DFT results

We ran DFT-r2SCAN on C40 TaGe2 (P6422) and found that its near-Fermi-level density of states (DOS, window half-width ≈ 0.2 eV) is 0.343 states/eV per atom. We ran rVV10 on In2Sb2TeS5 (Cm) and found that its highest Γ-point phonon frequency of the simulation cell is 270.6 1/cm and its mixing energy relative to InSbS3 and InSbTe3 in the P3m1 structure is 48.49 meV atom⁻¹. When a neutral native Cl interstitial in CoCs3Cl5 (I4/mcm) (36-atom supercell) is calculated with DFT-r2SCAN, the largest host-atom relaxation distance is 1.435 Å. We ran DFT-r2SCAN on a neutral Ga vacancy (site 5 of 8) in ordered GaP0.625Sb0.375 (Pm) (supercell size: 32 atoms, reference: pure elements) (remark: doubtful) and found that its formation energy E_f is 3.44 eV.